(111)-oriented silicon in which every top surface atom carries one H atom, etch step (*Si)GeHCl2 + HCl(g) → *SiH + GeHCl3(g) (HCl breaking the last Ge-Si back bond), simulation box with 1.15 nm² in-plane area by HSE06-D3(BJ)//r²SCAN+rVV10 (remark: its k-points omit Γ, so the gap may be too wide) → E_LUMO − E_vac of the slab (after the step, any gaseous product desorbed) -3.42 eV
amorphous SiO2 with a surface OH density of 4.1 nm⁻², reaction O-H* + AlMe3 → O-AlMe2* + CH4 (first ligand exchange), simulation box cross-sectional area: 1.45 nm2 by HSE06-D3(BJ)//r²SCAN+rVV10 (remark: one patch of a glass that a learned potential made) → E_LUMO of the reacted slab vs. vacuum (any gas-phase product removed) -1.72 eV